Calculated properties

Ba4SbAs [P4/mmm] / OFR2 / volume 41.5 Å³ per atom
GaBP2 [Cm] / GGA-PBEsol / Vickers hardness (empirical estimate) 13.01 GPa / longitudinal speed of sound in a polycrystal 7.776 km/s / transverse speed of sound in a polycrystal 4.722 km/s / elastic Debye temperature 625.5 K
ZrTiNi [P4/nmm] / PET-OMat-S (machine-learned potential) / elastic constant C44 45.09 GPa / Poisson's ratio (Hill average) 0.353 / longitudinal speed of sound in a polycrystal 5.148 km/s / transverse speed of sound in a polycrystal 2.453 km/s / elastic Debye temperature 322.2 K
BaClPtSr [P2₁/m, #11] / MACE-MPA-0 (machine-learned potential) / volume 31.5 Å³ per atom